{"compound": "half-Heusler LiGaSi", "system": "(110) face, 4.1 Å thick", "method": "HSE06", "conduction band minimum below the vacuum level [eV]": 3.2}
{"compound": "TaNb₄Ga₃", "space_group": "I4/mcm, tetragonal", "method": "PBEsol", "incompressibility [GPa]": 182}
{"compound": "Hf₃Zr₃TiN₈", "space_group": "R3̄m, rhombohedral", "system": "neutral C interstitial, supercell size: 60 atoms, reference: pure elements", "method": "PET-OMAD-S (machine-learned potential)", "formation energy E_f [eV]": 3.5}
{"compound": "PdBiSe", "space_group": "P3m1", "system": "neutral Se vacancy, 27-atom cell, from the pure elements", "method": "PET-MAD-S 1.6 (machine-learned potential)", "formation energy E_f [eV]": 1.7}